subsurface interstitial N under the Cu(110) surface (1.8 N atoms/nm², most stable site 2.15 to 4.3 Å deep) was studied in RPBE on rescaled rev-vdW-DF2 geometries (remark: the same calculation in rev-vdW-DF2 missed its lab check on pure metals), where its solution energy of nitrogen with respect to gaseous NH3 less 3/2 H2 (exothermic negative) equals 3.19 eV and its ΔE vs. N(ads) equals 0.95 eV.

The removal of one surface atom as In(g) on initially unpassivated InP(110) with nitrogen adsorbed to an areal density of 1.4 atoms/nm² (1.47 nm² surface cell) was studied in rev-vdW-DF2//r2SCAN+rVV10 (remark: not checked against measurements; a rebuilt layer, which a real surface needn't reach; an upper bound; this coverage is unstable against its neighbours, or a lower structure was missed), where its energy required for removal at the least strongly held site found, any ligands being taken from the surface equals 2.44 eV.